Computed values

[ωB97X-D3(BJ)] gaseous NbCl4(SMe), name: tetrachloro(methanethiolato)niobium: largest ∠Cl–Nb–S = 120 degrees